DFT results

crystal	system	theory	calculated Eg^dir [eV]
montroydite (mercuric oxide)	uniaxial [100] strain of -0.75%	HSE06@PBE	2.668